Simulation summary

amorphous titanium-zirconium-boron (50 at.% Ti, 31 at.% Zr and 19 at.% B) by r2SCAN (remark: a learned potential made the glass; the density missed its lab check) → mean coordination by solid-angle shells 11.710, mean bond length by solid-angle shells 2.86 Å
amorphous cobalt-yttrium (89 at.% Co and 11 at.% Y) by r2SCAN (remark: a learned potential made the glass; the density missed its lab check) → mean coordination by solid-angle shells 12.310, mean bond length by solid-angle shells 2.616 Å